a Si dangling bond (backed by two Si and one O) near the interface of HfSiO4 on Si(001) (0.6 Å into the Si from interface 2, the lower (001) face of Si against HfSiO4, total charge 0, reaction: Si• + HCl → Si-Cl + H) was studied in HSE06 (remark: one path at one site in one model; the released atom ends up bonded, not free; an end point may not be fully relaxed; the path dips below its end; not checked against measurements), where its E_FS relative to neutral DB + HCl(g) equals 0.55 eV.